DFT-r2SCAN predicts that an H on metal at an O vacancy holding one H (charge -1; with two electrons trapped on metals) in amorphous InGaZnO4 of low density (4.75 g/cm³) (remark: such values missed their lab check, which had only other elements; a learned potential made the glass; most sites may ionize in a larger cell; some sites aren't minima in HSE06; some sites include a lasting rearrangement of the glass; most sites are probably less stable than at charge +1) has an unsigned quadrupolar coupling C_Q of the ²H nucleus, average of 26 sites of 0.070 MHz, a smallest ²H NMR quadrupolar coupling magnitude C_Q in a set of 26 sites of 0.045 MHz, a ²H nuclear quadrupole coupling constant C_Q (absolute value, maximum over 26 sites) of 0.098 MHz, a ²H NQCC (C_Q) magnitude scatter (1σ, N = 26 sites) of 0.013 MHz and a mean absolute value of C_Q(H-2) over the 6 sites bonded to 1 Ga of 0.073 MHz.
HSE06 on r²SCAN geometries predicts that a hydroxyl's H at interstitial H (charge -1; with two electrons trapped on metals) in non-crystalline In–Ga–Zn oxide with [In]:[Ga]:[Zn] = 1:3:6 (remark: such values missed their lab check, which had only other elements; a learned potential made the glass; some sites may ionize in a larger cell; some sites include a lasting rearrangement of the glass; most sites are probably less stable than at charge +1) has an absolute ²H quadrupole coupling constant C_Q, averaged over the 3 sites where the attached O is coordinated by 1 In and 2 Zn of 0.246 MHz, a mean absolute value of C_Q(H-2) over the 4 sites where its O neighbour is bonded to 2 Zn of 0.258 MHz and a mean absolute value of C_Q(H-2) over the 4 sites where its O neighbour is bonded to 3 Zn of 0.262 MHz.